First-principles data

a-Si3N4 slab terminated by NH2 (4.3 nm⁻²) and NH (4.3 nm⁻²), reaction N-H* + Ru(tmm)(CO)3 → N-Ru(CO)3(tmm·H)* (Ru(tmm)(CO)3 = tricarbonyl(trimethylenemethane)ruthenium) at a full inhibitor layer of CF3COOH (bound by CF3COOH + NH2* → C2O2F3* + NH3; 3.4 per nm²), 1.16 nm² cell; optB88-vdW//r2SCAN+rVV10 (remark: not checked against measurements; its edge-sharing tetrahedra may be unusually reactive; one patch of a glass that a learned potential made; the slab has a lower form); ΔE, separated reactants → adsorbed products: 0.47 eV
amorphous Al2O3 with 7.2 OH per nm², reaction O-H* + hexyne → O-(hexyne·H)* (hexyne = 3-hexyne), 1.11 nm² cell; rev-vdW-DF2//r2SCAN+rVV10 (remark: not checked against measurements; includes a surface proton's move; one patch of a glass that a learned potential made; the slab has a lower form); energy change from isolated reactants to adsorbed products, surface annealed: -0.60 eV